Calculations on iron tetranitride in P1̄ with TM (remark: doubtful: the average over energy may be far from the value at the Fermi level itself, and can even change the other way) yield a DOS within ~0.4 eV of E_F of 0.297 states/eV per atom.

Calculations on NPdScTi₂ in I4/mcm with HSE06 yield a theoretical band gap of 0.00 eV.

With PET-OMAD-S+D3(BJ) (machine-learned potential), we obtain for Mo2S2SeTe in Cm (-2% biaxial strain in the (100) plane) an average volume per atom of 17.8 A^3/atom.

Calculations on IrPtZnZr in I4̄m2 with r2SCAN yield a basal-plane resistivity due to electron-phonon scattering at 300 K of 22.84 micro-ohm cm, a ρ_ph(300 K) along c of 4.065 micro-ohm cm, an electron-phonon coupling constant λ of 0.224 and an electron mean free path (EMFP) at 300 K of 15.49 nm.

Calculations on IrTaO4 in I41md with GW (G₀W₀@HSE06) yield a theoretical band gap of 2.72 eV.

Calculations on AgC₂K in P4₂/mmc with HSE06 yield an average volume per atom of 26.3 A^3/atom.

With PBEsol, we obtain for BeS₂Zn in P4̄m2 a softest optical mode frequency at q = 0 (negative if unstable) of 144.2 cm⁻¹, a mean high-frequency relative permittivity of 5.750, a mean phonon thermal conductivity κ_ph at a temperature of 300 K of 30.16 W/mK, an in-plane (⊥ c) lattice thermal conductivity at 300 K of 33.85 W/mK, a c-axis lattice thermal conductivity at 300 K of 22.80 W/mK and a Tr(κ_L)/3 at 300 K with zero isotopic mass variance of 33.44 W/mK.

With PBEsol, we obtain for ZnTlAlS4 in I-4 a Voigt–Reuss–Hill shear modulus of 21.44 GPa, a Young's modulus E in the Hill approximation of 54.51 GPa, an elastic constant C11 of 59.38 GPa, an elastic constant C12 of 39.21 GPa and an elastic constant C13 of 26.74 GPa.

Calculations on SrAu2PdGe in Imm2 with PBEsol yield a B_0 of 92 GPa.

With r2SCAN, we obtain for Mg₂PSb₃Si₂ in C2 a mean bond length at the Sb site for 4-fold coordination of 2.700 Å.

Calculations on Ag3InGa2S6 in C2/m with PBEsol (remark: doubtful: it relaxed to a cell whose proportions differ from the given one's by over 8%) yield a B_0 of 69 GPa.

Calculations on As₂CuMg₂O₈ in P1̄ with rev-vdW-DF2+U yield a magnetic moment per atom of 0.08 μ_B/atom.

With PBEsol, we obtain for Hf4CN2 in I-4m2 a softest optical mode frequency at q = 0 (negative if unstable) of 129.3 cm⁻¹.

With PBEsol, we obtain for Ba4RhAsBrCl in P2/m a formation energy from the elements of -1.37 eV/atom.

Calculations on Se₃Sr₄Te in I4/mmm with PET-MAD-S 1.6 (machine-learned potential) yield a softest optical mode frequency at q = 0 (negative if unstable) of 59.58 cm⁻¹.

Calculations on rubidium bisulfide in I4/m (at the lattice parameters of CsHS) with r2SCAN yield a ⟨d_NN⟩ of 1.998 Å and an average distance from the Rb site to its 4 nearest neighbors of 3.289 Å.

With LDA, we obtain for AlB₂N₂P in I4̄m2 a B_0 of 223 GPa.

Calculations on Hf₂MoSb in P4/mmm with TPSS yield a formation energy from the elements of -0.33 eV/atom.

With HSE06, we obtain for Mo₃V₄Zr in P4/mmm (remark: doubtful: it includes the strain energy of another functional's geometry) a formation energy from the elements of 0.02 eV/atom.

Calculations on orthorhombic CZSiS (biaxially strained by +1.5% in the (001) plane, cell otherwise fixed) with TM yield a theoretical direct band gap of 1.356 eV. Experimentally, unstrained Cu2ZnSiS4 (wurtz-stannite, Pmn21) has a smallest direct gap of 3.39 eV (single crystal, E perpendicular to c, extrapolated to 0 K, piezoreflectance).

Calculations on CdMgO₄Zn₂ in I4̄m2 ((001) in-plane biaxial strain of +2%) with PBEsol yield an energy relative to the unstrained structure of 4.671 meV/atom and a mean in-plane stress (negative in compression) of 3.830 GPa.

Calculations on Al₄As₅B in R3m with PET-OMat-S (machine-learned potential) (remark: without LO-TO splitting) yield a highest-frequency Γ mode without LO–TO splitting of 615 cm⁻¹.

Calculations on germanium(IV) selenide in P6₃mc ((0001) in-plane biaxial strain of -4.5%) with optPBE-vdW yield an average volume per atom of 23.0 A^3/atom.

With PET-OMat-S (machine-learned potential), we obtain for ZnZr₂ in C2/m a formation energy from the elements of -0.19 eV/atom.